DFT (PBEsol) gives tetragonal Hf4CN [#119] (-1.5% biaxial strain parallel to (001)) a near-Fermi-level density of states (DOS, window half-width ≈ 0.2 eV) of 0.372 states/eV per atom and an average in-plane stress (tensile positive) of -7.032 GPa. DFT-LDA predicts that hexagonal InFeO3 [#194] has a near-Fermi-level density of states (DOS, window half-width ≈ 0.2 eV) of 0.654 states/eV per atom, a spin polarisation near the Fermi level of -83.84 % and a maximum local spin moment of 2.199 Bohr magnetons. PBE+D3 gives rhombohedral AuAlI4 [#166] a near-Fermi-level density of states (DOS, window half-width ≈ 0.2 eV) of 1.131 states/eV per atom. DFT (r2SCAN) predicts that hexagonal Ca3TiCAs2 [#187] has a near-Fermi-level density of states (DOS, window half-width ≈ 0.2 eV) of 0.965 states/eV per atom. revTPSS predicts that rock-salt SnSb has a near-Fermi-level density of states (DOS, window half-width ≈ 0.2 eV) of 0.438 states/eV per atom and a Fermi velocity averaged over the Fermi surface of 13.70 10⁵ m/s. DFT (PBE) gives hexagonal SnBi [#194] a near-Fermi-level density of states (DOS, window half-width ≈ 0.2 eV) of 0.536 states/eV per atom. rSCAN predicts that a 2D sheet of TaNbS4 has a near-Fermi-level density of states (DOS, window half-width ≈ 0.2 eV) of 0.715 states/eV per atom. rev-vdW-DF2 gives Ni5Zn2Al3 [P4/mmm] (+2% biaxial strain in the (100) plane, other dimensions held) a near-Fermi-level density of states (DOS, window half-width ≈ 0.2 eV) of 0.509 states/eV per atom. rSCAN predicts that rhombohedral Fe4PbSi3 [#146] has a near-Fermi-level density of states (DOS, window half-width ≈ 0.2 eV) of 0.697 states/eV per atom, a spin polarisation near the Fermi level of -49.39 % and a maximum local spin moment of 1.917 Bohr magnetons. PW91 gives hexagonal Zr3P2S3 [#189] a near-Fermi-level density of states (DOS, window half-width ≈ 0.2 eV) of 0.201 states/eV per atom. DFT (r2SCAN) predicts that orthorhombic CoCu2Al3 [#42] has a near-Fermi-level density of states (DOS, window half-width ≈ 0.2 eV) of 0.439 states/eV per atom. DFT (r2SCAN) gives monoclinic TaNb4N5 [#8] a near-Fermi-level density of states (DOS, window half-width ≈ 0.2 eV) of 0.066 states/eV per atom.